DFT results

compound & symmetry & case & functional & remark & result & experiment \\
\hline
tetragonal Ag$_2$InBSe$_4$ & I$\bar{4}$, tetragonal & - & DFT (r2SCAN) & - & lattice thermal conductivity in its best direction at 300 K by the Boltzmann equation in r2SCAN 0.58 W/(m K) & - \\
Ba2CrNbO6 & R-3m & temperature: 300 & DFT (r2SCAN) & without scattering by spins & lattice thermal conductivity in its best direction at 300 K by the Boltzmann equation in r2SCAN 3.97 W/(m K); mean lattice thermal conductivity with one isotope of each element at 300 K by the Boltzmann equation in r2SCAN 3.84 W/(m K); lattice thermal conductivity along a at 300 K by the Boltzmann equation in r2SCAN 3.75 W/(m K); lattice thermal conductivity along b at 300 K by the Boltzmann equation in r2SCAN 3.75 W/(m K); lattice thermal conductivity along c at 300 K by the Boltzmann equation in r2SCAN 3.97 W/(m K) & - \\
AgAlSeS & Cc & - & r2SCAN+rVV10 & - & lattice thermal conductivity in its best direction at 300 K by the Boltzmann equation in r2SCAN 0.85 W/(m K) & - \\
hexagonal HfMoN$_2$ & P$\bar{6}$m2, hexagonal & temperature: 300 & DFT (r2SCAN) & without scattering by electrons; metallic, and in good metals electrons carry most of the heat; the lattice part leaves out scattering by electrons, so may be too high & lattice thermal conductivity in its best direction at 300 K by the Boltzmann equation in r2SCAN 85.45 W/(m K); mean lattice thermal conductivity with one isotope of each element at 300 K by the Boltzmann equation in r2SCAN 80.45 W/(m K); lattice thermal conductivity along a at 300 K by the Boltzmann equation in r2SCAN 85.45 W/(m K); lattice thermal conductivity along b at 300 K by the Boltzmann equation in r2SCAN 85.45 W/(m K); lattice thermal conductivity along c at 300 K by the Boltzmann equation in r2SCAN 33.12 W/(m K) & - \\
MgHgSi2P4 & I-4 & - & DFT (r2SCAN) & - & lattice thermal conductivity in its best direction at 300 K by the Boltzmann equation in r2SCAN 7.39 W/(m K) & - \\
tetragonal ordered ZnTe$_{0.25}$Se$_{0.75}$ & I$\bar{4}$2m, tetragonal & temperature: 300 & DFT (r2SCAN) & - & lattice thermal conductivity in its best direction at 300 K by the Boltzmann equation in r2SCAN 12.73 W/(m K); mean lattice thermal conductivity with one isotope of each element at 300 K by the Boltzmann equation in r2SCAN 13.18 W/(m K); share of the heat-carrying phonons' scattering that is by four-phonon collisions in r2SCAN at 300 K 14.4 %; free path beyond which half of the heat is carried at 300 K by the Boltzmann equation in r2SCAN 147.6 nm; lattice thermal conductivity along a at 300 K by the Boltzmann equation in r2SCAN 12.73 W/(m K); lattice thermal conductivity along b at 300 K by the Boltzmann equation in r2SCAN 12.73 W/(m K) & - \\
defect chalcopyrite HgIn$_2$Te$_4$ & - & - & r2SCAN+rVV10 & - & lattice thermal conductivity in its best direction at 300 K by the Boltzmann equation in r2SCAN 1.54 W/(m K) & - \\
orthorhombic Mg$_2$HgSeS$_2$ & Cmc2$_1$, orthorhombic & - & r2SCAN+rVV10 & - & lattice thermal conductivity in its best direction at 300 K by the Boltzmann equation in r2SCAN 2.38 W/(m K) & - \\
monoclinic ordered Mg$_{0.8}$Zn$_{0.2}$Se & P2$_1$, monoclinic & temperature: 300 & DFT (r2SCAN) & - & lattice thermal conductivity in its best direction at 300 K by the Boltzmann equation in r2SCAN 13.34 W/(m K); mean lattice thermal conductivity with one isotope of each element at 300 K by the Boltzmann equation in r2SCAN 13.02 W/(m K); share of the heat-carrying phonons' scattering that is by four-phonon collisions at 300 K by the Boltzmann equation in r2SCAN 14.6 %; free path beyond which half of the heat is carried at 300 K by the Boltzmann equation in r2SCAN 135.7 nm; lattice thermal conductivity along a at 300 K by the Boltzmann equation in r2SCAN 12.11 W/(m K); lattice thermal conductivity along b at 300 K by the Boltzmann equation in r2SCAN 13.34 W/(m K) & - \\
B20 ruthenium monosilicide & - & - & DFT (r2SCAN) & - & lattice thermal conductivity in its best direction at 300 K by the Boltzmann equation in r2SCAN 16.02 W/(m K); rise in the lattice thermal conductivity in r2SCAN at 300 K with one isotope of each element 4.2 % & - \\
rhombohedral Ca$_2$Hf$_7$O$_{16}$ & R$\bar{3}$, rhombohedral & - & DFT (r2SCAN) & - & lattice thermal conductivity in its best direction at 300 K by the Boltzmann equation in r2SCAN 4.77 W/(m K) & - \\
AcSb & Fm-3m & - & DFT (r2SCAN) & - & lattice thermal conductivity in its best direction at 300 K by the Boltzmann equation in r2SCAN 11.63 W/(m K) & - \\
CaCd3O4 & Cmmm & - & DFT (r2SCAN) & - & lattice thermal conductivity in its best direction at 300 K by the Boltzmann equation in r2SCAN 10.01 W/(m K) & - \\
monoclinic ordered ZnTe$_{0.5}$S$_{0.5}$ & Cm, monoclinic & - & DFT (r2SCAN) & - & lattice thermal conductivity in its best direction at 300 K by the Boltzmann equation in r2SCAN 12.24 W/(m K) & - \\
SrMg2As2 & P-3m1 & - & DFT (r2SCAN) & - & lattice thermal conductivity in its best direction at 300 K by the Boltzmann equation in r2SCAN 8.30 W/(m K) & - \\
chalcopyrite copper gallium telluride & - & - & DFT (r2SCAN) & - & lattice thermal conductivity in its best direction at 300 K by the Boltzmann equation in r2SCAN 11.84 W/(m K) & - \\
rhombohedral Sb$_2$TeI & R$\bar{3}$m, rhombohedral & - & r2SCAN+rVV10 & - & lattice thermal conductivity in its best direction at 300 K by the Boltzmann equation in r2SCAN 3.38 W/(m K); rise in the lattice thermal conductivity in r2SCAN with dispersion forces at 300 K with one isotope of each element 0.88 % & - \\
monoclinic Sr$_2$TmTaO$_6$ & P2$_1$/c, monoclinic & - & DFT (r2SCAN) & - & lattice thermal conductivity in its best direction at 300 K by the Boltzmann equation in r2SCAN 3.56 W/(m K) & - \\
LiNbO3-type magnesium metastannate & - & temperature: 300, grain: 20 & DFT (r2SCAN) & - & lattice thermal conductivity in its best direction at 300 K by the Boltzmann equation in r2SCAN 20.51 W/(m K); mean lattice thermal conductivity with one isotope of each element at 300 K by the Boltzmann equation in r2SCAN 18.37 W/(m K); share of the heat-carrying phonons' scattering that is by four-phonon collisions at 300 K by the Boltzmann equation in r2SCAN 2.7 %; free path beyond which half of the heat is carried at 300 K by the Boltzmann equation in r2SCAN 91.0 nm; lattice thermal conductivity along a at 300 K by the Boltzmann equation in r2SCAN 16.57 W/(m K); lattice thermal conductivity along b at 300 K by the Boltzmann equation in r2SCAN 16.57 W/(m K) & MgSnO3 (phase not stated): thermal conductivity = 0.0761 W/(cm K) (317.3 K, bulk density 5.18 g/cm3, water absorption 0.26%) \\
tetragonal ZnIn$_2$SnP$_4$ & I$\bar{4}$, tetragonal & temperature: 300 & DFT (r2SCAN) & - & lattice thermal conductivity in its best direction at 300 K by the Boltzmann equation in r2SCAN 40.52 W/(m K); mean lattice thermal conductivity with one isotope of each element at 300 K by the Boltzmann equation in r2SCAN 42.24 W/(m K); share of the heat-carrying phonons' scattering that is by four-phonon collisions at 300 K by the Boltzmann equation in r2SCAN 19.7 %; free path beyond which half of the heat is carried at 300 K by the Boltzmann equation in r2SCAN 492.2 nm; lattice thermal conductivity along a at 300 K by the Boltzmann equation in r2SCAN 40.52 W/(m K); lattice thermal conductivity along b at 300 K by the Boltzmann equation in r2SCAN 40.52 W/(m K) & - \\
CsLuS2 & P63/mmc & - & DFT (r2SCAN) & - & lattice thermal conductivity in its best direction at 300 K by the Boltzmann equation in r2SCAN 4.55 W/(m K) & - \\
monoclinic cesium tetratitanate & C2/m, monoclinic & - & DFT (r2SCAN) & - & lattice thermal conductivity in its best direction at 300 K by the Boltzmann equation in r2SCAN 4.13 W/(m K) & - \\
tetragonal AgZnGaS$_3$ & I$\bar{4}$2d, tetragonal & temperature: 300 & DFT (r2SCAN) & - & lattice thermal conductivity in its best direction at 300 K by the Boltzmann equation in r2SCAN 2.12 W/(m K); mean lattice thermal conductivity with one isotope of each element at 300 K by the Boltzmann equation in r2SCAN 2.12 W/(m K); share of the heat-carrying phonons' scattering that is by four-phonon collisions at 300 K by the Boltzmann equation in r2SCAN 20.8 %; free path beyond which half of the heat is carried at 300 K by the Boltzmann equation in r2SCAN 58.6 nm; lattice thermal conductivity along a at 300 K by the Boltzmann equation in r2SCAN 2.12 W/(m K); lattice thermal conductivity along b at 300 K by the Boltzmann equation in r2SCAN 2.12 W/(m K) & - \\
tetragonal Ag$_2$BeSnTe$_4$ & I$\bar{4}$, tetragonal & temperature: 300 & r2SCAN+rVV10 & - & lattice thermal conductivity in its best direction at 300 K by the Boltzmann equation in r2SCAN 1.72 W/(m K); mean lattice thermal conductivity with one isotope of each element at 300 K by the Boltzmann equation in r2SCAN 1.66 W/(m K); share of the heat-carrying phonons' scattering that is by four-phonon collisions at 300 K by the Boltzmann equation in r2SCAN 24.3 %; free path beyond which half of the heat is carried at 300 K by the Boltzmann equation in r2SCAN 64.9 nm; lattice thermal conductivity along a at 300 K by the Boltzmann equation in r2SCAN 1.72 W/(m K); lattice thermal conductivity along b at 300 K by the Boltzmann equation in r2SCAN 1.72 W/(m K) & - \\
orthorhombic K$_2$MgTe$_2$ & Ibam, orthorhombic & - & DFT (r2SCAN) & - & lattice thermal conductivity in its best direction at 300 K by the Boltzmann equation in r2SCAN 1.15 W/(m K) & - \\
Zn2TeSe & R3m & - & r2SCAN+rVV10 & - & lattice thermal conductivity in its best direction at 300 K by the Boltzmann equation in r2SCAN 12.27 W/(m K) & - \\
monoclinic MgSiAsP & Cc, monoclinic & temperature: 300 & DFT (r2SCAN) & - & lattice thermal conductivity in its best direction at 300 K by the Boltzmann equation in r2SCAN 21.45 W/(m K); mean lattice thermal conductivity with one isotope of each element at 300 K by the Boltzmann equation in r2SCAN 19.14 W/(m K); share of the heat-carrying phonons' scattering that is by four-phonon collisions at 300 K by the Boltzmann equation in r2SCAN 6.3 %; free path beyond which half of the heat is carried at 300 K by the Boltzmann equation in r2SCAN 229.4 nm; lattice thermal conductivity along a at 300 K by the Boltzmann equation in r2SCAN 18.39 W/(m K); lattice thermal conductivity along b at 300 K by the Boltzmann equation in r2SCAN 17.92 W/(m K) & - \\
SrTe2 & I4/mcm & - & DFT (r2SCAN) & - & lattice thermal conductivity in its best direction at 300 K by the Boltzmann equation in r2SCAN 1.78 W/(m K); rise in the lattice thermal conductivity in r2SCAN at 300 K with one isotope of each element 0.96 % & - \\
monoclinic BaIn$_2$F$_8$ & C2/m, monoclinic & - & DFT (r2SCAN) & - & lattice thermal conductivity in its best direction at 300 K by the Boltzmann equation in r2SCAN 3.56 W/(m K) & - \\
RbSn & I41/acd & - & DFT (r2SCAN) & - & lattice thermal conductivity in its best direction at 300 K by the Boltzmann equation in r2SCAN 0.29 W/(m K) & - \\
tetragonal CaGa$_2$SnAs$_4$ & I$\bar{4}$2m, tetragonal & - & r2SCAN+rVV10 & - & lattice thermal conductivity in its best direction at 300 K by the Boltzmann equation in r2SCAN 2.43 W/(m K) & - \\
tetragonal PrZnSbO & P4/nmm, tetragonal & - & r2SCAN+rVV10 & - & lattice thermal conductivity in its best direction at 300 K by the Boltzmann equation in r2SCAN 4.73 W/(m K); rise in the lattice thermal conductivity in r2SCAN with dispersion forces at 300 K with one isotope of each element 0.51 % & - \\